clean 2×1-reconstructed Si(001) surface, band of the umbrella of SiH3 bonded to Ge (one mode per cell) at the reacting site after the step SiH4(g) → SiH3* + H* (at neighbouring atoms of two dimers in one row (bare Si and bare Ge)), 2.4 nm² surface cell
functional: r²SCAN+rVV10
remark: not checked against measurements; this method's intensities are noisy on Si and Ge, and weak ones by twofold or more; the product may have lower forms
surface-normal component of the infrared intensity per cell: 140 km/mol

Q³ α-cristobalite SiO₂(101) surface (4.9 SiOH nm⁻²), band of the antisymmetric C-H stretch of CH3 bonded to Si (2 modes per cell) at the reacting site after the step O-H* + SiMe2(NMe2)2 → O-SiMe(NMe2)2* + CH4, 1.6 nm² surface cell
functional: PBEsol
remark: not checked against measurements; the product may have lower forms; rough, from few k-points
sum of the two in-plane components of the infrared intensity per cell: 2.8 km/mol

hydroxylated α-Al₂O₃(0001) (15.3 bridging OH/nm²), band of the bend of OH bonded to two Al (the lower in wavenumber of 2 such; 5 modes per cell), 1.4 nm² surface cell
functional: rev-vdW-DF2
remark: not checked against measurements
surface-normal component of the infrared intensity per cell: 4.9 km/mol

β-Si₃N₄(0001) with 6.0 NH₂/nm² and 6.0 NH/nm², band of the Si-N stretch of NH bonded to Hf and Si (mixed with the motion of the slab's own bonds; one mode per cell) at the reacting site after the step N-H* + HfCp(NMe2)3 → N-Hf(C5H5)(NMe2)2* + HNMe2, 1.5 nm² surface cell
functional: PBEsol
remark: not checked against measurements; the product may have lower forms; rough, from few k-points
sum of the two in-plane components of the infrared intensity per cell: 60 km/mol